{"compound": "Ca₂PbS₃", "space_group": "#164", "method": "r2SCAN", "effective mass of electrons [m_0]": 0.36}
{"compound": "Be₃Zn₂S₃Se₂", "space_group": "#160", "method": "PBEsol", "effective mass of electrons [m_0]": 0.39}